contact between (111)-oriented fcc Ir and (010)-oriented FeB-type TiSi, listed bottom to top, common cell with 15:3 surface unit cells, peak strain 1.3%, successive crystals' close-packed directions rotated 8° | RPBE (remark: the same calculation in r2SCAN missed its lab check; an idealized interface) | adhesion work of TiSi atop Ir: 3.87 J/m2